Relaxed structures from a DFT study of C on Se's site beside C on Se's site in the same plane in free-standing monolayer 2H-WSe2

They can include metastable forms and reference structures, such as a clean host or a free molecule. Learned potentials proposed many of the starting structures, and made any amorphous part.

A slab (C2Se70W36, charge +2), relaxed in r2SCAN+rVV10:
108
Lattice="19.7951 0 0 -9.8975 17.143 0 0 0 19" pbc="T T F"
Se 0.016 1.885 7.672
Se -1.659 4.786 7.672
Se 16.437 1.871 7.826
Se 1.679 4.78 7.841
Se 3.357 1.881 7.877
Se 13.168 1.893 7.939
Se 14.807 4.762 7.886
Se -3.317 7.649 7.896
Se 0.009 7.682 7.875
Se -1.649 10.507 7.939
Se -8.231 16.161 7.897
Se -4.922 16.176 7.939
Se 4.925 16.172 7.939
Se 8.227 16.156 7.885
Se 6.616 1.902 7.963
Se 9.892 1.909 7.974
Se 4.959 4.771 7.955
Se 8.25 4.764 7.985
Se 11.526 4.763 7.973
Se 3.312 7.624 7.955
Se 6.599 7.619 7.993
Se 9.891 7.623 7.991
Se 13.186 7.624 7.967
Se -4.956 10.488 7.963
Se 1.656 10.494 7.962
Se 4.952 10.477 7.985
Se 8.248 10.468 7.99
Se 11.541 10.473 7.985
Se -6.592 13.322 7.964
Se -3.298 13.335 7.966
Se 0.004 13.345 7.969
Se 3.3 13.327 7.974
Se 6.589 13.315 7.973
Se 9.897 13.322 7.966
Se -1.638 16.188 7.969
Se 1.637 16.184 7.968
W -1.639 2.863 9.392
W -0.014 0.052 9.488
W 1.626 2.837 9.463
W -3.26 5.678 9.487
W -0.031 5.707 9.463
W 9.898 0.007 9.642
W 16.506 0.02 9.552
W 4.935 2.854 9.599
W 8.244 2.855 9.647
W 11.553 2.854 9.633
W 14.869 2.856 9.552
W 3.262 5.693 9.591
W 6.592 5.705 9.648
W 13.213 5.7 9.609
W -4.93 8.567 9.609
W -1.651 8.573 9.57
W 1.64 8.562 9.599
W 4.937 8.571 9.648
W -6.597 11.429 9.643
W -3.296 11.425 9.626
W -0.003 11.435 9.627
W 3.296 11.427 9.646
W -8.243 14.305 9.609
W -4.951 14.291 9.627
W -1.651 14.285 9.638
W 1.656 14.283 9.641
W 4.948 14.292 9.633
W 8.243 14.306 9.609
W -6.597 17.14 9.571
W -3.296 17.138 9.627
W 3.296 17.141 9.618
W 9.894 5.718 9.656
W 8.246 8.57 9.664
W 11.549 8.568 9.65
W 6.601 11.424 9.655
W 9.895 11.432 9.65
C -0.006 1.958 10.236
C -1.607 4.729 10.235
Se 3.218 1.907 11.214
Se 16.606 1.969 11.176
Se 1.515 4.686 11.185
Se 14.938 4.746 11.221
Se -3.254 7.54 11.22
Se -0.038 7.548 11.214
Se -8.295 16.27 11.22
Se 8.278 16.276 11.222
Se 6.569 1.902 11.292
Se 9.905 1.909 11.311
Se 13.246 1.915 11.268
Se 4.899 4.748 11.282
Se 8.242 4.755 11.32
Se 11.572 4.757 11.3
Se 3.262 7.583 11.281
Se 6.581 7.609 11.319
Se 9.904 7.62 11.328
Se 13.228 7.601 11.287
Se -1.647 10.448 11.278
Se -4.936 10.462 11.295
Se 1.632 10.453 11.292
Se 4.94 10.475 11.32
Se 8.252 10.482 11.328
Se 11.551 10.479 11.316
Se -3.306 13.33 11.298
Se -0.001 13.332 11.305
Se 3.306 13.338 11.311
Se -6.605 13.352 11.295
Se 6.606 13.357 11.299
Se 9.898 13.37 11.287
Se -4.971 16.206 11.279
Se -1.652 16.19 11.306
Se 1.658 16.196 11.303
Se 4.982 16.228 11.268

A slab (C2Se70W36, charge +2, net moment 2 μB), relaxed in r2SCAN+rVV10:
108
Lattice="19.7951 0 0 -9.8975 17.143 0 0 0 19" pbc="T T F"
Se 0.019 1.881 7.672
Se -1.663 4.79 7.67
Se 16.446 1.877 7.835
Se 1.686 4.784 7.835
Se 3.351 1.884 7.879
Se 13.168 1.895 7.947
Se 14.807 4.754 7.896
Se -3.314 7.656 7.9
Se 0.007 7.675 7.88
Se -1.65 10.51 7.942
Se -8.224 16.16 7.9
Se -4.92 16.174 7.942
Se 4.926 16.171 7.947
Se 8.221 16.161 7.895
Se 6.619 1.905 7.968
Se 9.893 1.905 7.981
Se 4.959 4.766 7.958
Se 8.247 4.765 7.99
Se 11.53 4.762 7.977
Se 3.308 7.627 7.958
Se 6.601 7.621 7.996
Se 9.89 7.618 7.994
Se 13.184 7.624 7.968
Se -4.956 10.487 7.964
Se 1.659 10.495 7.967
Se 4.95 10.474 7.99
Se 8.243 10.471 7.994
Se 11.543 10.474 7.987
Se -6.593 13.323 7.964
Se -3.293 13.338 7.97
Se 0.005 13.342 7.973
Se 3.296 13.33 7.981
Se 6.59 13.318 7.977
Se 9.895 13.32 7.968
Se -1.641 16.192 7.974
Se 1.642 16.187 7.976
W -1.624 2.874 9.394
W -0.008 0.047 9.492
W 1.618 2.846 9.46
W -3.26 5.685 9.492
W -0.029 5.692 9.459
W 3.307 -0.001 9.574
W 9.898 0.001 9.648
W 13.2 0.003 9.627
W 16.5 0.028 9.562
W 4.933 2.846 9.603
W 14.871 2.846 9.562
W 11.549 2.856 9.64
W 3.266 5.696 9.591
W 13.212 5.702 9.614
W -4.933 8.568 9.611
W -1.647 8.579 9.574
W 1.632 8.564 9.602
W -6.593 11.432 9.644
W -3.3 11.427 9.63
W -0.002 11.43 9.631
W -8.244 14.302 9.611
W -4.951 14.287 9.63
W -1.645 14.289 9.642
W 1.65 14.286 9.648
W 4.949 14.288 9.64
W 8.245 14.306 9.614
W -3.3 17.141 9.631
W 8.249 2.858 9.652
W 6.586 5.707 9.652
W 9.896 5.712 9.66
W 4.936 8.566 9.652
W 8.249 8.572 9.666
W 11.546 8.568 9.653
W 3.3 11.429 9.651
W 6.595 11.428 9.66
W 9.894 11.429 9.653
C -0.004 1.936 10.239
C -1.625 4.741 10.243
Se 3.207 1.911 11.215
Se 16.621 1.977 11.183
Se 1.519 4.688 11.187
Se 14.938 4.744 11.224
Se -3.253 7.547 11.223
Se -0.041 7.536 11.213
Se -8.288 16.267 11.223
Se 8.278 16.279 11.225
Se 6.57 1.905 11.297
Se 9.904 1.905 11.317
Se 13.242 1.917 11.278
Se 4.896 4.744 11.283
Se 8.238 4.758 11.324
Se 11.575 4.759 11.306
Se 3.257 7.584 11.283
Se 6.583 7.611 11.323
Se 9.904 7.616 11.33
Se 13.226 7.604 11.291
Se -4.937 10.46 11.299
Se -1.651 10.452 11.283
Se 1.635 10.452 11.297
Se 4.94 10.47 11.324
Se 8.248 10.484 11.33
Se 11.554 10.48 11.317
Se -3.303 13.332 11.301
Se -0.002 13.327 11.311
Se 3.302 13.339 11.317
Se -6.607 13.352 11.299
Se 6.609 13.359 11.306
Se 9.898 13.366 11.291
Se -4.971 16.202 11.283
Se -1.656 16.193 11.311
Se 1.662 16.198 11.31
Se 4.982 16.224 11.277

A slab (C2Se70W36, charge +1, net moment 1 μB), relaxed in r2SCAN+rVV10:
108
Lattice="19.7951 0 0 -9.8975 17.143 0 0 0 19" pbc="T T F"
Se 0.019 1.882 7.67
Se -1.66 4.79 7.671
Se 16.443 1.874 7.841
Se 1.683 4.78 7.844
Se 3.355 1.884 7.881
Se 13.168 1.893 7.947
Se 14.809 4.757 7.898
Se -3.315 7.653 7.902
Se 0.009 7.678 7.881
Se -1.648 10.509 7.944
Se -8.226 16.158 7.9
Se -4.921 16.175 7.944
Se 4.924 16.171 7.947
Se 8.226 16.161 7.899
Se 6.619 1.903 7.968
Se 9.893 1.907 7.983
Se 4.96 4.768 7.96
Se 8.249 4.765 7.993
Se 11.528 4.761 7.979
Se 3.31 7.626 7.96
Se 6.599 7.619 7.999
Se 9.891 7.62 7.998
Se 13.186 7.622 7.972
Se -4.956 10.488 7.967
Se 1.658 10.494 7.968
Se 4.951 10.476 7.994
Se 8.246 10.47 7.999
Se 11.541 10.472 7.989
Se -6.591 13.321 7.967
Se -3.294 13.336 7.97
Se 0.005 13.343 7.976
Se 3.299 13.328 7.984
Se 6.589 13.317 7.979
Se 9.894 13.323 7.972
Se -1.638 16.189 7.976
Se 1.64 16.185 7.977
W -1.621 2.873 9.396
W -0.003 0.057 9.493
W 1.618 2.834 9.462
W -3.253 5.681 9.494
W -0.035 5.698 9.463
W 3.302 -0.001 9.572
W 9.899 0.003 9.649
W 13.197 0 9.626
W 16.499 0.02 9.561
W 4.937 2.85 9.603
W 14.865 2.85 9.561
W 11.552 2.854 9.64
W 3.266 5.695 9.594
W 13.21 5.7 9.615
W -4.932 8.569 9.612
W -1.649 8.575 9.573
W 1.637 8.564 9.603
W -6.597 11.43 9.645
W -3.297 11.427 9.63
W -0.002 11.432 9.632
W -8.242 14.301 9.611
W -4.949 14.288 9.629
W -1.649 14.286 9.643
W 1.653 14.285 9.649
W 4.95 14.291 9.64
W 8.242 14.305 9.616
W -3.297 17.139 9.631
W 8.245 2.856 9.652
W 6.589 5.706 9.653
W 9.897 5.714 9.661
W 4.937 8.567 9.654
W 8.245 8.57 9.669
W 11.55 8.568 9.655
W 3.297 11.427 9.653
W 6.598 11.428 9.662
W 9.897 11.433 9.655
C -0.009 1.947 10.251
C -1.617 4.735 10.25
Se 3.213 1.909 11.213
Se 16.613 1.972 11.177
Se 1.517 4.685 11.183
Se 14.938 4.746 11.224
Se -3.253 7.545 11.222
Se -0.039 7.542 11.214
Se -8.289 16.267 11.222
Se 8.281 16.28 11.223
Se 6.57 1.902 11.296
Se 9.904 1.907 11.315
Se 13.242 1.915 11.277
Se 4.898 4.744 11.284
Se 8.24 4.756 11.324
Se 11.573 4.757 11.307
Se 3.259 7.583 11.284
Se 6.582 7.609 11.324
Se 9.905 7.618 11.33
Se 13.229 7.602 11.29
Se -1.649 10.45 11.28
Se -4.936 10.462 11.298
Se 1.633 10.452 11.297
Se 4.94 10.472 11.324
Se 8.251 10.483 11.33
Se 11.553 10.479 11.319
Se -3.304 13.33 11.301
Se -0.002 13.329 11.309
Se 3.305 13.338 11.315
Se -6.604 13.352 11.297
Se 6.608 13.359 11.307
Se 9.899 13.37 11.29
Se -4.972 16.205 11.28
Se -1.654 16.191 11.309
Se 1.66 16.196 11.31
Se 4.98 16.225 11.277

A slab (C2Se70W36), relaxed in r2SCAN+rVV10:
108
Lattice="19.7951 0 0 -9.8975 17.143 0 0 0 19" pbc="T T F"
Se 0.024 1.879 7.67
Se -1.662 4.79 7.671
Se 1.686 4.784 7.846
Se 3.351 1.888 7.892
Se 16.452 1.879 7.865
Se 14.816 4.753 7.917
Se -3.311 7.656 7.911
Se 0.01 7.671 7.891
Se -8.219 16.158 7.91
Se -4.918 16.174 7.95
Se 8.222 16.168 7.915
Se 6.619 1.902 7.974
Se 9.895 1.904 7.992
Se 13.17 1.891 7.957
Se 4.959 4.764 7.967
Se 8.248 4.763 8
Se 11.533 4.758 7.986
Se 3.307 7.627 7.966
Se 6.599 7.618 8
Se 9.893 7.617 8.003
Se 13.189 7.619 7.977
Se -4.953 10.487 7.972
Se -1.648 10.508 7.951
Se 1.658 10.495 7.972
Se 4.95 10.474 7.998
Se 8.245 10.472 8.003
Se 11.543 10.473 7.992
Se -6.588 13.321 7.972
Se -3.291 13.337 7.976
Se 0.005 13.342 7.984
Se 3.297 13.33 7.991
Se 6.587 13.321 7.983
Se 9.894 13.327 7.976
Se -1.639 16.19 7.984
Se 1.642 16.186 7.986
Se 4.923 16.172 7.956
W -1.596 2.886 9.408
W 0.004 0.062 9.503
W 1.606 2.839 9.464
W -3.241 5.682 9.505
W -0.04 5.684 9.464
W 6.599 -0.002 9.638
W 13.199 -0.001 9.636
W 16.489 0.018 9.575
W 4.94 2.846 9.61
W 14.861 2.844 9.576
W 11.553 2.854 9.648
W 3.269 5.697 9.597
W 13.21 5.7 9.624
W -4.934 8.569 9.617
W -1.647 8.577 9.58
W 1.637 8.57 9.608
W -6.595 11.428 9.649
W -3.297 11.429 9.635
W 0 11.429 9.638
W -8.24 14.298 9.617
W -4.946 14.286 9.635
W -1.647 14.286 9.649
W 4.95 14.29 9.647
W 8.24 14.302 9.622
W -6.59 17.14 9.579
W 9.9 0 9.656
W 8.246 2.854 9.658
W 6.586 5.709 9.657
W 9.9 5.711 9.665
W 4.939 8.564 9.656
W 8.245 8.569 9.67
W 11.551 8.569 9.657
W 3.296 11.426 9.657
W 6.597 11.431 9.664
W 9.899 11.434 9.657
W 1.651 14.286 9.656
C -0.007 1.931 10.269
C -1.628 4.734 10.274
Se 3.205 1.912 11.212
Se 16.618 1.975 11.181
Se 1.52 4.687 11.185
Se 14.941 4.746 11.231
Se -0.037 7.534 11.213
Se -3.253 7.552 11.228
Se -8.281 16.263 11.226
Se 8.281 16.278 11.227
Se 6.571 1.902 11.304
Se 9.904 1.905 11.321
Se 13.237 1.912 11.289
Se 4.898 4.743 11.287
Se 8.239 4.757 11.326
Se 11.574 4.757 11.314
Se 3.258 7.585 11.287
Se 6.583 7.61 11.328
Se 9.905 7.616 11.33
Se 13.228 7.603 11.296
Se -4.935 10.462 11.301
Se -1.648 10.451 11.285
Se 1.635 10.453 11.303
Se 4.941 10.47 11.325
Se 8.25 10.484 11.329
Se 11.554 10.48 11.321
Se -6.602 13.349 11.301
Se -3.302 13.331 11.307
Se -0.002 13.327 11.314
Se 3.303 13.337 11.32
Se 6.607 13.357 11.313
Se 9.899 13.369 11.295
Se -4.969 16.203 11.286
Se -1.655 16.191 11.314
Se 1.66 16.195 11.317
Se 4.976 16.219 11.289

A slab (C2Se70W36, net moment 2 μB), relaxed in r2SCAN+rVV10:
108
Lattice="19.7951 0 0 -9.8975 17.143 0 0 0 19" pbc="T T F"
Se 0.027 1.884 7.661
Se -1.654 4.793 7.662
Se 3.347 1.892 7.896
Se 16.459 1.883 7.881
Se 1.658 4.768 7.891
Se 14.834 4.758 7.927
Se -3.309 7.641 7.919
Se 0.015 7.666 7.894
Se -8.235 16.172 7.923
Se 8.238 16.178 7.923
Se 6.614 1.904 7.983
Se 9.895 1.908 7.999
Se 13.173 1.893 7.962
Se 4.956 4.768 7.976
Se 8.25 4.764 8.007
Se 11.539 4.761 7.993
Se 3.308 7.62 7.977
Se 6.599 7.619 8.012
Se 9.894 7.619 8.012
Se 13.19 7.619 7.983
Se -4.953 10.485 7.978
Se -1.647 10.498 7.959
Se 1.657 10.49 7.981
Se 4.953 10.475 8.007
Se 8.247 10.471 8.012
Se 11.543 10.474 8.002
Se -6.592 13.325 7.978
Se -3.295 13.336 7.983
Se 0.005 13.341 7.988
Se 3.3 13.328 7.998
Se 6.594 13.325 7.992
Se 9.896 13.326 7.983
Se -4.927 16.181 7.959
Se -1.641 16.19 7.989
Se 1.641 16.185 7.991
Se 4.928 16.175 7.963
W -1.582 2.892 9.44
W -0.003 0.108 9.513
W 1.59 2.796 9.491
W -3.202 5.664 9.513
W -0.082 5.694 9.49
W 3.299 0.011 9.587
W 13.197 0 9.641
W 16.5 0.016 9.583
W 14.86 2.848 9.584
W 4.935 2.855 9.619
W 3.266 5.693 9.612
W 13.219 5.701 9.631
W -4.936 8.567 9.624
W -1.64 8.561 9.585
W 1.641 8.561 9.618
W -3.296 11.426 9.641
W -0.001 11.43 9.644
W -8.244 14.298 9.624
W -4.95 14.29 9.641
W 8.249 14.31 9.63
W -3.298 17.14 9.644
W 9.898 0.001 9.661
W 8.244 2.855 9.665
W 11.558 2.855 9.654
W 6.589 5.706 9.667
W 9.902 5.711 9.673
W 4.938 8.567 9.666
W 8.246 8.569 9.68
W 11.554 8.569 9.666
W -6.594 11.43 9.656
W 3.297 11.425 9.664
W 6.6 11.433 9.673
W 9.898 11.435 9.665
W -1.649 14.285 9.654
W 1.652 14.285 9.661
W 4.952 14.294 9.653
C -0.027 1.964 10.375
C -1.612 4.7 10.371
Se 3.211 1.915 11.237
Se 16.612 1.97 11.189
Se 1.502 4.677 11.196
Se 14.957 4.746 11.24
Se -3.251 7.538 11.233
Se -0.033 7.537 11.237
Se -8.295 16.274 11.232
Se 8.289 16.29 11.242
Se 6.568 1.902 11.309
Se 9.905 1.907 11.325
Se 13.24 1.912 11.296
Se 4.898 4.745 11.3
Se 8.242 4.756 11.334
Se 11.581 4.758 11.32
Se 3.259 7.583 11.298
Se 6.583 7.61 11.336
Se 9.908 7.617 11.339
Se 13.232 7.603 11.303
Se -1.648 10.44 11.289
Se -4.934 10.46 11.308
Se 1.633 10.451 11.309
Se 4.942 10.473 11.334
Se 8.252 10.484 11.339
Se 11.555 10.481 11.328
Se -3.305 13.33 11.311
Se -0.002 13.327 11.32
Se 3.305 13.337 11.325
Se -6.605 13.353 11.309
Se 6.612 13.363 11.319
Se 9.902 13.371 11.303
Se -4.977 16.208 11.291
Se -1.656 16.19 11.321
Se 1.659 16.195 11.321
Se 4.979 16.223 11.293

A slab (C2Se70W36, charge -1, net moment 1 μB), relaxed in r2SCAN+rVV10:
108
Lattice="19.7951 0 0 -9.8975 17.143 0 0 0 19" pbc="T T F"
Se 0.028 1.88 7.657
Se -1.655 4.796 7.659
Se 3.342 1.893 7.906
Se 16.467 1.887 7.899
Se 1.666 4.771 7.879
Se 14.832 4.752 7.935
Se -3.306 7.643 7.93
Se 0.012 7.661 7.906
Se -8.229 16.171 7.93
Se 8.233 16.182 7.936
Se 6.615 1.903 7.988
Se 9.895 1.905 8.008
Se 13.174 1.892 7.972
Se 4.955 4.764 7.981
Se 8.248 4.763 8.016
Se 11.541 4.759 8.002
Se 3.305 7.622 7.981
Se 6.599 7.618 8.017
Se 9.894 7.617 8.02
Se 13.191 7.618 7.989
Se -4.951 10.484 7.986
Se -1.647 10.501 7.965
Se 1.657 10.49 7.988
Se 4.951 10.474 8.015
Se 8.245 10.473 8.02
Se 11.545 10.474 8.01
Se -6.591 13.326 7.986
Se -3.292 13.336 7.992
Se 0.005 13.34 7.999
Se 3.299 13.329 8.008
Se 6.593 13.328 8.002
Se 9.894 13.328 7.989
Se -4.925 16.179 7.964
Se -1.641 16.19 7.999
Se 1.643 16.186 8.002
Se 4.927 16.175 7.971
W -1.561 2.905 9.443
W 0.002 0.112 9.52
W 1.576 2.81 9.485
W -3.201 5.658 9.52
W -0.075 5.674 9.485
W 3.305 0.005 9.592
W 16.493 0.014 9.595
W 14.858 2.847 9.595
W 4.938 2.851 9.624
W 3.264 5.692 9.611
W 13.22 5.703 9.638
W -4.938 8.567 9.63
W -1.641 8.571 9.592
W 1.639 8.564 9.624
W -3.295 11.426 9.649
W -8.246 14.295 9.63
W -4.948 14.29 9.648
W 8.251 14.309 9.638
W 6.596 -0.002 9.651
W 9.899 0 9.67
W 13.201 0.001 9.651
W 8.244 2.853 9.672
W 11.556 2.852 9.663
W 6.585 5.708 9.671
W 9.903 5.709 9.68
W 4.938 8.562 9.671
W 8.246 8.569 9.686
W 11.554 8.567 9.671
W -6.591 11.431 9.662
W -0.001 11.426 9.652
W 3.295 11.425 9.672
W 6.597 11.434 9.68
W 9.898 11.436 9.671
W -1.648 14.286 9.663
W 1.651 14.285 9.67
W 4.95 14.294 9.663
C -0.026 1.949 10.381
C -1.623 4.714 10.378
Se 3.201 1.919 11.23
Se 16.622 1.977 11.187
Se 1.504 4.676 11.2
Se 14.956 4.745 11.247
Se -3.249 7.54 11.236
Se -0.035 7.526 11.231
Se -8.291 16.272 11.236
Se 8.29 16.292 11.247
Se 6.567 1.903 11.317
Se 9.903 1.906 11.333
Se 13.238 1.913 11.305
Se 4.894 4.742 11.301
Se 8.239 4.757 11.338
Se 11.582 4.758 11.325
Se 3.256 7.58 11.3
Se 6.583 7.609 11.341
Se 9.907 7.616 11.343
Se 13.232 7.603 11.311
Se -1.648 10.443 11.298
Se 1.633 10.449 11.317
Se -4.933 10.459 11.314
Se 4.941 10.47 11.338
Se 8.251 10.485 11.343
Se 11.556 10.481 11.331
Se -3.304 13.33 11.318
Se -0.003 13.324 11.327
Se 3.304 13.336 11.333
Se -6.605 13.354 11.314
Se 6.613 13.364 11.325
Se 9.902 13.37 11.311
Se -4.976 16.207 11.298
Se -1.658 16.191 11.327
Se 1.66 16.195 11.329
Se 4.977 16.221 11.306

A slab (C2Se70W36, charge -2), relaxed in r2SCAN+rVV10:
108
Lattice="19.7951 0 0 -9.8975 17.143 0 0 0 19" pbc="T T F"
Se 0.037 1.88 7.643
Se -1.652 4.803 7.645
Se 3.332 1.903 7.928
Se 16.481 1.894 7.937
Se 1.655 4.764 7.914
Se 0.015 7.647 7.928
Se 6.612 1.901 8.004
Se 9.896 1.904 8.027
Se 13.179 1.892 7.992
Se 4.956 4.763 7.998
Se 8.249 4.762 8.032
Se 11.546 4.757 8.02
Se 14.846 4.753 7.964
Se -3.303 7.631 7.957
Se 3.305 7.623 7.998
Se 6.599 7.618 8.032
Se 9.894 7.615 8.035
Se 13.191 7.617 8.004
Se -4.948 10.483 8.001
Se -1.646 10.493 7.984
Se 1.654 10.488 8.004
Se 4.95 10.476 8.031
Se 8.244 10.473 8.035
Se 11.547 10.475 8.027
Se -6.591 13.329 8.001
Se -3.293 13.336 8.012
Se 0.004 13.338 8.018
Se 3.299 13.33 8.027
Se 6.594 13.332 8.019
Se 9.894 13.326 8.002
Se -8.239 16.178 7.957
Se -4.932 16.184 7.984
Se -1.643 16.19 8.018
Se 1.644 16.186 8.022
Se 4.93 16.18 7.991
Se 8.242 16.193 7.965
W 0.001 0.159 9.546
W 1.547 2.792 9.512
W -1.535 2.922 9.479
W -3.163 5.634 9.546
W -0.106 5.659 9.512
W 3.302 0.014 9.611
W 16.493 0.01 9.62
W 14.856 2.848 9.62
W 4.942 2.855 9.643
W 3.272 5.697 9.628
W -4.948 8.569 9.648
W -1.634 8.565 9.611
W 1.645 8.565 9.643
W 11.546 14.284 9.647
W 6.593 -0.002 9.67
W 9.897 -0.001 9.688
W 13.201 0.001 9.671
W 8.242 2.852 9.689
W 11.558 2.851 9.681
W 6.587 5.707 9.687
W 9.904 5.707 9.695
W 13.218 5.709 9.657
W 4.938 8.564 9.686
W 8.246 8.568 9.7
W 11.555 8.565 9.686
W -6.587 11.434 9.677
W -3.293 11.423 9.666
W -0.002 11.424 9.67
W 3.293 11.424 9.688
W 6.596 11.436 9.695
W 9.898 11.436 9.686
W -4.95 14.293 9.666
W -1.648 14.285 9.681
W 1.649 14.284 9.688
W 4.95 14.297 9.681
W 8.256 14.303 9.656
C -0.04 1.954 10.448
C -1.627 4.701 10.446
Se 16.629 1.98 11.204
Se 1.502 4.676 11.222
Se -3.252 7.533 11.249
Se -8.299 16.271 11.249
Se 3.197 1.932 11.252
Se 6.566 1.902 11.336
Se 9.902 1.906 11.35
Se 13.238 1.912 11.328
Se 4.897 4.744 11.317
Se 14.96 4.747 11.268
Se 11.584 4.758 11.342
Se -0.027 7.516 11.253
Se 3.259 7.582 11.317
Se 13.229 7.605 11.329
Se -1.647 10.436 11.317
Se 1.633 10.448 11.336
Se -4.932 10.458 11.332
Se 11.558 10.481 11.343
Se -3.305 13.329 11.334
Se -0.004 13.322 11.345
Se 3.304 13.335 11.349
Se -6.605 13.354 11.332
Se 6.614 13.365 11.342
Se 9.903 13.366 11.329
Se -4.982 16.211 11.316
Se -1.661 16.191 11.344
Se 1.659 16.195 11.347
Se 4.977 16.22 11.328
Se 8.294 16.294 11.267
Se 8.24 4.757 11.353
Se 6.584 7.609 11.356
Se 9.907 7.615 11.357
Se 4.941 10.47 11.353
Se 8.25 10.484 11.356

A slab (C2Se70W36, charge -2, net moment 2 μB), relaxed in r2SCAN+rVV10:
108
Lattice="19.7951 0 0 -9.8975 17.143 0 0 0 19" pbc="T T F"
Se 0.017 1.891 7.653
Se -1.653 4.783 7.653
Se 3.327 1.899 7.918
Se 16.482 1.896 7.889
Se 1.666 4.772 7.886
Se 14.828 4.762 7.933
Se -3.307 7.634 7.934
Se 0.01 7.645 7.918
Se -8.239 16.176 7.934
Se 8.24 16.174 7.933
Se 6.609 1.904 7.996
Se 9.897 1.905 8.015
Se 13.186 1.897 7.975
Se 4.954 4.765 7.986
Se 8.247 4.762 8.023
Se 11.539 4.758 8.004
Se 3.305 7.621 7.987
Se 6.598 7.618 8.024
Se 9.893 7.616 8.026
Se 13.188 7.62 7.993
Se -4.95 10.483 7.991
Se -1.647 10.494 7.973
Se 1.655 10.486 7.996
Se 4.949 10.475 8.023
Se 8.243 10.472 8.026
Se 11.545 10.474 8.014
Se -6.592 13.328 7.991
Se -3.293 13.336 8
Se 0.005 13.339 8.007
Se 3.3 13.332 8.015
Se 6.591 13.328 8.004
Se 9.895 13.324 7.993
Se -4.932 16.183 7.973
Se -1.642 16.191 8.008
Se 1.647 16.189 8.009
Se 4.937 16.184 7.975
W -1.562 2.907 9.432
W -0.009 0.123 9.525
W 1.551 2.804 9.496
W -3.197 5.645 9.524
W -0.095 5.655 9.497
W 3.296 0.008 9.599
W 16.505 0.023 9.594
W 4.934 2.855 9.633
W 14.872 2.853 9.594
W 3.274 5.699 9.621
W 13.212 5.708 9.641
W -4.94 8.565 9.635
W -1.643 8.564 9.599
W 1.641 8.56 9.632
W -8.249 14.295 9.635
W 8.251 14.3 9.641
W 6.593 -0.001 9.659
W 9.9 0 9.676
W 13.208 0.005 9.655
W 8.244 2.852 9.678
W 11.562 2.853 9.666
W 6.585 5.707 9.678
W 9.903 5.708 9.685
W 4.936 8.563 9.678
W 8.245 8.569 9.691
W 11.553 8.569 9.676
W -6.591 11.432 9.667
W -3.295 11.424 9.654
W -0.003 11.424 9.659
W 3.293 11.426 9.678
W 6.595 11.436 9.685
W 9.899 11.434 9.676
W -4.95 14.292 9.654
W -1.648 14.286 9.67
W 1.651 14.288 9.676
W 4.954 14.3 9.666
C -0.035 1.946 10.425
C -1.632 4.71 10.425
Se 3.19 1.924 11.238
Se 16.642 1.989 11.211
Se 1.507 4.679 11.202
Se 14.955 4.754 11.247
Se -3.253 7.528 11.243
Se -0.037 7.515 11.239
Se -8.303 16.275 11.243
Se 8.296 16.287 11.247
Se 6.564 1.904 11.323
Se 9.908 1.907 11.337
Se 13.256 1.92 11.306
Se 4.895 4.744 11.31
Se 8.24 4.756 11.343
Se 11.583 4.757 11.33
Se 3.257 7.581 11.31
Se 6.582 7.609 11.347
Se 9.907 7.615 11.347
Se 13.229 7.603 11.314
Se -1.65 10.436 11.303
Se 1.632 10.446 11.323
Se -4.934 10.457 11.319
Se 4.94 10.471 11.344
Se 8.25 10.485 11.347
Se 11.557 10.481 11.336
Se -3.305 13.329 11.323
Se -0.002 13.324 11.333
Se 3.307 13.341 11.337
Se -6.607 13.355 11.319
Se 6.613 13.366 11.331
Se 9.9 13.368 11.314
Se -4.983 16.21 11.304
Se -1.658 16.193 11.333
Se 1.667 16.2 11.333
Se 4.992 16.233 11.307
